Calculated properties

r2SCAN with HSE06 band edges predicts that Hf₃Si₂ on top of O-terminated diamond(111) (remark: this method failed its lab check) has an n-type SBH of 3.32 eV and a p-type SBH of 1.98 eV.

r2SCAN+rVV10 with HSE06 band edges gives Pm-3m TiRu(110) on P2/c ScNbO4(110) (remark: this method failed a lab check: a barrier's change between two metals on one substrate) an n-type SBH of 0.84 eV and a p-type SBH of 4.30 eV.